Computed values

Within r2SCAN, Cd substituting for Sn in PtPd9Sn2 (P4/mmm) (1 in 4) is found to have a cell parameter a of 3.986 Å, a c lattice constant of 11.80 Å, a mean dopant-site bond length (CN = 12) of 2.823 Å and a volume change per atom of -0.233 %. Within r2SCAN+D3(BJ), monoclinic Ga6Te3SeS2 (Cm) is found to have a cell parameter a of 17.68 Å, a lattice parameter b of 3.878 Å and a c lattice constant of 10.11 Å.